Q: What does r2SCAN meta-GGA give for the Zr3Ir/ZnO(0001) metal-semiconductor junction?
A: The specific interface energy γ_i is -5.66 J/m2.

Task: estimate the r2SCAN meta-GGA result for the HfSi2/N-terminated diamond(110) metal-semiconductor junction.
Answer: specific interface energy γ_i 4.43 J/m2